[CAM-B3LYP] Mg6TiO8 in No. 225, +2% uniaxial strain along [001], other dimensions held: calculated lowest direct band-gap energy E_dir = 8.798 eV, energy relative to the unstrained structure = 2.992 meV atom⁻¹, tension-positive uniaxial stress = 4.670 GPa
[r2SCAN] ScBiFe2O6 in No. 146, spins alternating (0001) planes: calculated lowest direct band-gap energy E_dir = 1.774 eV